{"compound": "H at the Σ13 (510)[001] symmetric tilt grain boundary in bcc Mo", "system": "one solute atom per 0.76 nm²", "method": "r2SCAN meta-GGA", "remark": "not checked against measurements", "free-surface segregation energy, ΔE_seg^FS, relative to interstitial solute in bulk Mo, for the lowest-energy site on either fracture surface (negative = segregation favored) [eV]": -1.41}